{"compound": "RbFeS₂", "space_group": "Immm", "system": "Mn_Fe, 1 in every 8 substituted", "method": "DFT (LDA)", "net spin moment of the cell [μB]": 1, "largest spin moment on one atom [μB]": 3.049}
{"compound": "Ti₄SnTe₈", "space_group": "R3̄m", "system": "Cᵢ (q = 0), 26-atom supercell", "method": "optB86b-vdW", "remark": "doubtful", "net spin moment of the cell [μB]": 0.001, "largest spin moment on one atom [μB]": 0.001}
{"compound": "Zr2TiGeO8", "space_group": "Cmm2", "system": "neutral Zr vacancy (site 2 of 2), 24-atom cell", "method": "vdW-DF", "net spin moment of the cell [μB]": 4, "largest spin moment on one atom [μB]": 1.015}
{"compound": "Cu₃VSe₂Te₂", "space_group": "Cmm2", "system": "neutral antisite vanadium on the tellurium sublattice, 32-atom supercell", "method": "DFT (PBEsol)", "net spin moment of the cell [μB]": 5, "largest spin moment on one atom [μB]": 2.875}